Formula, Space group, System, expt., Theory, Remark, Result
SrHfO3, Imma, -1.5% biaxial strain in the (001) plane, "unstrained SrHfO3 (cubic perovskite, Pm-3m): band gap = 6.1 eV", HSE06@PBE, -, theoretical band gap 5.71 eV
BC8 Sn, -, -, -, LDA, doubtful: it includes the strain energy of another functional's geometry, energy relative to the P63/mmc structure 46.67 meV/atom
BaCaO6Ti2, Pmm2, -, -, MACE-MPA-0 (machine-learned potential), -, formation energy -3.22 eV/atom
Li2S4ScY, C2/m, -, -, MS2, -, hole mass (harmonic mean over directions) 0.839 m_e
HfO6SnSr2, I4/m, -, -, PBE, doubtful, hole mass (harmonic mean over directions) 2.048 m_e
ordered W0.5Mo0.5N, P6_3/mmc, +0.75% isotropic strain within the (0001) plane, -, PBE, -, "density of states within about 0.2 eV of the Fermi level 0.369 states/eV per atom; energy relative to the unstrained cell 2.614 meV/atom; mean in-plane stress, positive in tension 5.177 GPa"
SeTeW, -, "freestanding sheet, +1% in-plane biaxial strain", -, PBEsol, without LO-TO splitting, highest zone-center phonon frequency 280 cm-1
CsGaO2, Fd-3m, at 5 GPa, -, WC, -, volume 18.6 Å³/atom
MgO, -, freestanding sheet, -, PBE, -, electron affinity 1.99 eV
GeSe, -, "freestanding sheet, +3.2% in-plane biaxial strain", -, HSE06@PBE, -, ionization energy 4.96 eV
AlCl4Li, -, "freestanding sheet, with the lattice vectors of LiGaCl4", -, PBEsol, -, ionization energy 7.76 eV
Fe2In4O9, Pbam, -, -, PBE+U, -, lattice constant a 6.849 Å; lattice constant b 8.938 Å; lattice constant c 6.717 Å